Computed values

## Ag2GaAlO4 [P-3m1], silicon replacing aluminum, 1/4 substitution
PET-OMat-S (machine-learned potential) results
substitutional energy: 1.65 eV